{"formula": "orthorhombic ZrMoGe (010) surface", "sg": "Pnma, No. 62", "case": "7.1 Å thick film", "xc": "DFT-r2SCAN", "calculated band gap Eg [eV]": 0.00}
{"formula": "cubic Zr₂MoRh (110) surface", "sg": "Fm3̄m, No. 225", "case": "6.9 Å thick film", "xc": "DFT-r2SCAN", "calculated band gap Eg [eV]": 0.00}
{"formula": "orthorhombic Rb₂LiAs (010) surface", "sg": "Cmcm, No. 63", "case": "8.2 Å thick film", "xc": "rMS-RPBEl", "remark": "doubtful: the gap is so narrow that the bands may be crossed or inverted", "calculated band gap Eg [eV]": 0.08}
{"formula": "Rb2AgRhCl6", "sg": "P-3m1", "xc": "HISS", "calculated band gap Eg [eV]": 3.65}
{"formula": "Ni4ZnAl", "sg": "C2/m", "xc": "DFT-r2SCAN", "calculated band gap Eg [eV]": 0.00}
{"formula": "hexagonal Zr₄InC₂S (112̄0) surface", "sg": "P6̄m2, No. 187", "case": "5.0 Å thick film", "xc": "HISS", "calculated band gap Eg [eV]": 0.00}
{"formula": "Ba2SeTe", "sg": "Pmmn", "case": "(100) surface, 11.9 Å film", "xc": "DFT-HSE06", "calculated band gap Eg [eV]": 2.16}
{"formula": "cubic PtZnIn (110) surface", "sg": "F4̄3m, No. 216", "case": "8.7 Å thick film", "xc": "DFT-PBEsol", "calculated band gap Eg [eV]": 0.00}
{"formula": "geikielite (MgTiO3)", "sg": "R-3", "case": "(10-11) surface, 8.3 Å film", "xc": "DFT-HSE06", "calculated band gap Eg [eV]": 5.09, "observed": "bulk MgTiO3 (R-3): band gap = 3.7 eV (298 K)"}
{"formula": "NaCl-type SnSe (110) surface", "case": "8.4 Å thick film", "xc": "HSE03", "calculated band gap Eg [eV]": 0.95, "observed": "bulk SnSe (Pnma): band gap = 0.9 eV (approximate)"}
{"formula": "Zn2SnGeAsSb3", "sg": "P1", "xc": "rSCAN", "remark": "doubtful: the gap is so narrow that the bands may be crossed or inverted", "calculated band gap Eg [eV]": 0.10}
{"formula": "tetragonal BaAg₂In₂ (100) surface", "sg": "P4/nmm, No. 129", "case": "4.8 Å thick film", "xc": "DFT-r2SCAN", "calculated band gap Eg [eV]": 0.00}
{"formula": "orthorhombic PbCu₂O₃", "sg": "Cmmm, No. 65", "xc": "MVS", "calculated band gap Eg [eV]": 0.00}
{"formula": "tetragonal Ba₂NiO₄ (001) surface", "sg": "I4/mmm, No. 139", "case": "19.3 Å thick film", "xc": "DFT-HSE06", "calculated band gap Eg [eV]": 0.00}
{"formula": "Ga2PSb", "sg": "Cm", "xc": "GW (G0W0 from PBE)", "calculated band gap Eg [eV]": 0.96}
{"formula": "monoclinic CoFePtNi", "sg": "P2/m, No. 10", "xc": "DFT-r2SCAN", "calculated band gap Eg [eV]": 0.00}
{"formula": "tetragonal Ti₅WCo₄ (101) surface", "sg": "P4/mmm, No. 123", "case": "11.8 Å thick film", "xc": "DFT-r2SCAN", "calculated band gap Eg [eV]": 0.00}
{"formula": "In4Sb4SeS3", "sg": "Cm", "xc": "HSE06+D3", "calculated band gap Eg [eV]": 1.49}
{"formula": "trigonal ordered LiBa₀.₅Ca₀.₅P (112̄0) surface", "sg": "P3̄m1, No. 164", "case": "11.0 Å thick film", "xc": "sX-LDA", "calculated band gap Eg [eV]": 1.29}
{"formula": "Pb3S2Se", "sg": "Immm", "case": "(100) surface, 4.2 Å film", "xc": "LAK", "calculated band gap Eg [eV]": 1.97}
{"formula": "Zr₂PdAl", "case": "(110) slab, around 11 Å in thickness", "xc": "DFT-HSE06", "calculated band gap Eg [eV]": 0.00}
{"formula": "monoclinic La₂PdRh", "sg": "Pm, No. 6", "xc": "DFT-HSE06", "calculated band gap Eg [eV]": 0.00}
{"formula": "Ba3Mg4Au4", "sg": "Immm", "xc": "DFT (LDA)", "calculated band gap Eg [eV]": 0.00}
{"formula": "orthorhombic SiS₂ (010) surface", "sg": "Pna2₁, No. 33", "case": "11.6 Å thick film", "xc": "GAM", "calculated band gap Eg [eV]": 2.91}